DFT results

Compound  Case  Method  Remark  Result
a-InGaZnO (In:Ga:Zn = 2:2:1)  14 Zn atoms, defect-free, quenched sample 2  r²SCAN  not checked against measurements; a learned potential made the glass  mean initial-state ΔEB(Zn 1s) for the 11 sites with Zn–O coordination number 4 (zero at the mean of all Zn sites) -0.08 eV; mean initial-state ΔEB(Zn 1s) for the 3 sites with Zn–O coordination number 5 (zero at the mean of all Zn sites) 0.28 eV
a-InGaZnO (In:Ga:Zn = 4:1:1)  12 Zn atoms, defect-free, quenched sample 4  r²SCAN  not checked against measurements; a learned potential made the glass  mean initial-state ΔEB(Zn 1s) for the 6 sites with Zn–O coordination number 4 (zero at the mean of all Zn sites) 0.00 eV; mean initial-state ΔEB(Zn 1s) for the 6 sites with Zn–O coordination number 5 (zero at the mean of all Zn sites) 0.00 eV
a-In-Zn-O (cation ratio In:Zn = 2:1)  24 Zn atoms, defect-free, quenched sample 1  r²SCAN  not checked against measurements; a learned potential made the glass  mean initial-state ΔEB(Zn 1s) for the 18 sites with Zn–O coordination number 4 (zero at the mean of all Zn sites) 0.12 eV; mean initial-state ΔEB(Zn 1s) for the 6 sites with Zn–O coordination number 5 (zero at the mean of all Zn sites) -0.36 eV
a-InGaZnO (In:Ga:Zn = 10:1:1)  6 Zn atoms, defect-free, quenched sample 2  r²SCAN  not checked against measurements; a learned potential made the glass  mean initial-state ΔEB(Zn 1s) for the 4 sites with Zn–O coordination number 4 (zero at the mean of all Zn sites) 0.10 eV
InGaZnO4 in a low-density amorphous state at 5.24 g/cm³  24 Zn atoms, defect-free, quenched sample 4  r²SCAN  not checked against measurements; a learned potential made the glass  mean initial-state ΔEB(Zn 1s) for the 21 sites with Zn–O coordination number 4 (zero at the mean of all Zn sites) -0.07 eV
a-InGaZnO (In:Ga:Zn = 1:2:1)  18 Zn atoms, defect-free, quenched sample 1  r²SCAN  not checked against measurements; a learned potential made the glass  mean initial-state ΔEB(Zn 1s) for the 12 sites with Zn–O coordination number 4 (zero at the mean of all Zn sites) 0.03 eV; mean initial-state ΔEB(Zn 1s) for the 6 sites with Zn–O coordination number 5 (zero at the mean of all Zn sites) -0.07 eV
a-InGaZnO (In:Ga:Zn = 2:1:3)  36 Zn atoms, defect-free, quenched sample 2  r²SCAN  not checked against measurements; a learned potential made the glass  mean initial-state ΔEB(Zn 1s) for the 26 sites with Zn–O coordination number 4 (zero at the mean of all Zn sites) 0.02 eV; mean initial-state ΔEB(Zn 1s) for the 9 sites with Zn–O coordination number 5 (zero at the mean of all Zn sites) 0.01 eV
amorphous Ga-Zn oxide (Ga:Zn = 1:5)  60 Zn atoms, defect-free, quenched sample 1  r²SCAN  not checked against measurements; a learned potential made the glass  mean initial-state ΔEB(Zn 1s) for the 3 sites with Zn–O coordination number 3 (zero at the mean of all Zn sites) 0.65 eV; mean initial-state ΔEB(Zn 1s) for the 54 sites with Zn–O coordination number 4 (zero at the mean of all Zn sites) -0.04 eV; mean initial-state ΔEB(Zn 1s) for the 3 sites with Zn–O coordination number 5 (zero at the mean of all Zn sites) 0.01 eV